First-principles data

4-monolayer MoS2 film stacked AbA, CaC, BcB, CbC from bottom to top, stacking order: bottom → top, anions: uppercase | optB86b-vdW (remark: not checked against measurements) | unit-cell parameter frozen at the single-layer value 3.161 Å | interlayer binding energy Eb per interface 25.26 meV Å⁻² | dipole potential step (upper vacuum relative to lower vacuum) 118.5 mV | out-of-plane 2D polarization (positive upward) 1.049 pC/m
AbA/BaB/AbA-stacked 3-layer MoSe2, stacking order: bottom → top, anions: uppercase | LDA (remark: not checked against measurements) | unit-cell parameter frozen at the single-layer value 3.244 Å | dipole potential step (upper vacuum relative to lower vacuum) 0.0 mV | out-of-plane 2D polarization (positive upward) 0.000 pC/m
stack of two identically oriented BN monolayers gliding from the Ab Bc to the Ab Ca arrangement, biaxially strained by -1%, stacking written from the bottom layer up, anion sites capitalized | r2SCAN+rVV10 (remark: not checked against measurements) | lattice parameter fixed to that of the isolated monolayer at the same strain 2.473 Å | change in electrostatic potential difference across the slab (vacuum above minus vacuum below) -219.0 mV | 2D switchable OOP polarization (half the absolute change in dipole moment per area) 0.970 pC/m | interlayer binding energy Eb 20.03 meV Å⁻² | sliding energy barrier 4.33 meV per unit cell | lateral sliding barrier divided by the in-plane cell area 0.817 meV Å⁻²
a parallel bilayer of SnS2 on H-MoTe2 sliding from AbA BcA to AbA CaB stacking, sites lettered from the bottom, anions in capitals, strained to a common lattice | r2SCAN+rVV10 (remark: not checked against measurements) | lattice const. 3.593 Å | biaxial strain of the H-MoTe2 layer 1.6 % | in-plane strain εxx = εyy of the SnS2 layer -1.71 %
AbA CaC AbA CaC AbA-stacked 5-layer WSe2, stacking order: bottom → top, anions: uppercase | rev-vdW-DF2 (remark: not checked against measurements) | unit-cell parameter frozen at the single-layer value 3.299 Å | interlayer binding energy Eb per interface 22.47 meV Å⁻² | dipole potential step (upper vacuum relative to lower vacuum) 0.0 mV | out-of-plane 2D polarization (positive upward) 0.000 pC/m
5-layer WS2 with AbA BcB AbA BaB AcA stacking, stacking order: bottom → top, anions: uppercase | rev-vdW-DF2 (remark: not checked against measurements) | unit-cell parameter frozen at the single-layer value 3.170 Å | interlayer binding energy Eb per interface 22.62 meV Å⁻² | dipole potential step (upper vacuum relative to lower vacuum) -61.0 mV | out-of-plane 2D polarization (positive upward) -0.540 pC/m
antiparallel BL HfSe2 in the AbC AcB → AbC BaC sliding transition, biaxially strained by -2%, stacking written from the bottom layer up, anion sites capitalized | LDA (remark: not checked against measurements) | lattice parameter fixed to that of the isolated monolayer at the same strain 3.601 Å | C11 (2D, monolayer) 64.4 N/m | C12 (2D, monolayer) 3.7 N/m
antiparallel bilayer of boron phosphide on WS2 sliding from AbA Ba to AbA Cb stacking, bottom-up stacking notation, uppercase anions, strained into a commensurate 1×1 cell | optB86b-vdW (remark: not checked against measurements) | lattice const. 3.190 Å | change in electrostatic potential difference across the slab (vacuum above minus vacuum below) 133.9 mV | 2D switchable OOP polarization (half the absolute change in dipole moment per area) 0.593 pC/m
a bilayer of α-In2Se3 (fourfold side up) on α-In2Se3 (fourfold side down) sliding from AbBcA BaCcB to AbBcA CbAaC stacking, at -2% biaxial strain, sites lettered from the bottom, anions in capitals | r2SCAN+rVV10 (remark: not checked against measurements; a layer's own planes slip at some shifts, so it may keep its form only by symmetry) | lattice parameter fixed to that of the isolated monolayer at the same strain 3.947 Å | change in electrostatic potential difference across the slab (vacuum above minus vacuum below) -32.2 mV | 2D switchable OOP polarization (half the absolute change in dipole moment per area) 0.142 pC/m | interlayer binding energy Eb 16.30 meV Å⁻² | interlayer shear strength 309 MPa
3-layer stack of MoSi2N4 in AbBcBbA BcCaCcB CaAbAaC stacking, stacking order: bottom → top, anions: uppercase | optB86b-vdW (remark: not checked against measurements) | unit-cell parameter frozen at the single-layer value 2.903 Å | interlayer binding energy Eb per interface 26.86 meV Å⁻² | dipole potential step (upper vacuum relative to lower vacuum) 274.7 mV | out-of-plane 2D polarization (positive upward) 2.432 pC/m
antiparallel BL SnSe2 in the AbC AcB → AbC BaC sliding transition, biaxially strained by -2%, stacking written from the bottom layer up, anion sites capitalized | rev-vdW-DF2 (remark: not checked against measurements) | lattice parameter fixed to that of the isolated monolayer at the same strain 3.762 Å | change in electrostatic potential difference across the slab (vacuum above minus vacuum below) -50.3 mV | 2D switchable OOP polarization (half the absolute change in dipole moment per area) 0.223 pC/m | C11 (2D, monolayer) 72.4 N/m | C12 (2D, monolayer) 19.8 N/m
stack of α-In2Se3-type Ga2Se3 (fourfold side down), α-In2Se3-type Ga2Se3 (fourfold side up) and α-In2Se3-type Ga2Se3 (fourfold side up) (bottom to top) in AbBcA BaCcB CbAaC stacking, stacking order: bottom → top, anions: uppercase | rev-vdW-DF2 (remark: not checked against measurements) | unit-cell parameter frozen at the single-layer value 3.808 Å
parallel two-layer InSe with the top layer sliding from BccB to CaaC over an AbbA bottom layer, 4 GPa pressure applied perpendicular to the layers, first letter is the lowest site, anion sites in capitals | LDA (remark: not checked against measurements) | unit-cell parameter frozen at the single-layer value 3.951 Å | change in electrostatic potential difference across the slab (vacuum above minus vacuum below) 46.8 mV | 2D switchable OOP polarization (half the absolute change in dipole moment per area) 0.207 pC/m | sliding energy barrier 69.90 meV per unit cell | lateral sliding barrier divided by the in-plane cell area 5.170 meV Å⁻² | interlayer shear strength 1136 MPa
antiparallel BL HfS2 in the AbC AcB → AbC BaC sliding transition, biaxially strained by +2%, stacking written from the bottom layer up, anion sites capitalized | rev-vdW-DF2 (remark: not checked against measurements) | lattice parameter fixed to that of the isolated monolayer at the same strain 3.689 Å | change in electrostatic potential difference across the slab (vacuum above minus vacuum below) -52.3 mV | 2D switchable OOP polarization (half the absolute change in dipole moment per area) 0.231 pC/m | C11 (2D, monolayer) 74.4 N/m | C12 (2D, monolayer) 10.0 N/m
stack of α-In2Se3-type In2S3 (fourfold side down), α-In2Se3-type In2S3 (fourfold side down) and α-In2Se3-type In2S3 (fourfold side up) (bottom to top) in AbBcA BaAcB AcBbA stacking, stacking order: bottom → top, anions: uppercase | rev-vdW-DF2 (remark: not checked against measurements) | unit-cell parameter frozen at the single-layer value 3.891 Å
bilayer H-MoTe2 at 0° twist with one layer sliding from the AbA BcB to the AbA CaC configuration, biaxially strained by +2%, stacking written from the bottom layer up, anion sites capitalized | LDA (remark: not checked against measurements) | lattice parameter fixed to that of the isolated monolayer at the same strain 3.534 Å | change in electrostatic potential difference across the slab (vacuum above minus vacuum below) 165.7 mV | 2D switchable OOP polarization (half the absolute change in dipole moment per area) 0.733 pC/m | sliding energy barrier 30.13 meV per unit cell | lateral sliding barrier divided by the in-plane cell area 2.786 meV Å⁻² | interlayer shear strength 700 MPa